DFT results

formula, case, functional, remark, "outward kinetic energy of escaped silicon (estimated, 13.48 eV recoil) [eV]"
"Si(100)(2×1) with every dimer capped by NH2 on one atom and H on the other, the NH2 groups all on the same side of the row", "recoil ejection of Si from the surface, Si pushed directly away from the surface along its normal, 4 Si-Si bonds holding it, 3.49 Å beneath the uppermost atom, 1.18 nm² cell at 0 K", r2SCAN molecular dynamics, not checked against measurements, 1.14